Computed values

crystal  space group  case  theory  remark  result
BTiW  No. 63  (010) surface  PET-MAD, on structures that it relaxed and DFT didn't  on the Ti side of (010), C next to B and Ti, O to Ti  barrier to splitting adsorbed CO by a learned potential, which relaxed the structures 0.49 eV; transition-state energy for splitting CO by a learned potential, which relaxed the structures -3.45 eV
Al3Ir  No. 194  (11-20) surface  PET-MAD, on structures that it relaxed and DFT didn't  on (11−20), nearest to Al  barrier to splitting adsorbed CO by a learned potential, which relaxed the structures 1.02 eV; transition-state energy for splitting CO by a learned potential, which relaxed the structures -0.33 eV; energy of CO's fragments side by side by a learned potential, which relaxed the structures -2.97 eV